Calculated properties

| crystal | system | method | remark | EFS^seg, bulk RuAl interstitial site to TiN fracture surface (negative if bound) [eV] |
|---|---|---|---|---|
| RuAl(110) / TiN(111) (Ti-terminated) coincidence interface containing interstitial B | Γ = 1/1.64 atoms/nm², 13:21 interface supercell, twisted by 11.3°, TiN lattice strained 1.7% and -1.2% | r²SCAN | not checked against measurements; an idealized interface, with no sites tried inside the TiN; the conductor would break within itself first | -0.11 |